When MgZr3As4 (magnesium zirconium arsenide) (Cmmm) is calculated with r²SCAN (remark: metallic, and in good metals electrons carry most of the heat), the B/G is 1.74, the longitudinal sound velocity vL is 5.58 km/s, the vt is 3.19 km/s, the mean sound velocity vm is 3.54 km/s, the Debye temperature TD is 385 K and the lower limit of lattice thermal conductivity is 0.89 W/m·K.

We ran r²SCAN shifted to the HSE06 gap on ZnBeS2 (P3m1) and found that its no(589 nm) is 2.30 and its index of refraction along c at a wavelength of 589 nm is 2.36.

We ran r²SCAN on apatite-type NaSr3Y(PO4)3F (P-3) and found that its fluorine 2p occupation number per atom is 5.8 and its centroid of the occupied F 2p PDOS (E_VBM = 0) is -2.36 eV.

We ran r²SCAN+rVV10 on Fr3Cl2F (P-3m1) and found that its average Bader volume of Fr is 42.7 Å³, its average Bader volume of Cl is 38.2 Å³ and its average Bader volume of F is 19.2 Å³.

When Sr5MgGa4 intermetallic (P4/mmm) is calculated with r²SCAN, the N(EF) is 0.58 per eV per atom.

We ran r²SCAN+U on SrGe2VO7 (C2) and found that its Vzz at the Sr nucleus is -9.40 ×10²¹ V/m², its electric field gradient asymmetry η at the strontium nucleus is 0.71, its abs(CQ) for Sr is 69.3 MHz, its Sr NQR frequency ν_NQR (highest line) is 11.1 MHz, its Vzz at the Ge nucleus is -9.63 ×10²¹ V/m² and its electric field gradient asymmetry η at the germanium nucleus is 0.40.

We ran r²SCAN on Zr3Ru5B2 (P4/mbm) and found that its nearest-neighbour Ru–B distance is 2.21 Å, its nearest-neighbour Zr–Ru distance is 2.71 Å and its nearest-neighbour Zr–B distance is 2.73 Å.

When Ni8GaSi2 (nickel gallium silicide) (C2/m) is calculated with r²SCAN, the Vzz at the Ga nucleus is -4.51 ×10²¹ V/m², the electric field gradient asymmetry η at the gallium nucleus is 0.00, the abs(CQ) for Ga is 18.7 MHz, the Ga NQR frequency ν_NQR (highest line) is 9.33 MHz, the Vzz at the Si nucleus is 2.43 ×10²¹ V/m² and the electric field gradient asymmetry η at the silicon nucleus is 0.61.